DFT results

PBEsol run on Li2NiO2 [P-3m1], (0001) surface, 14.8 Å film finished: electron affinity (EA) = 1.2 eV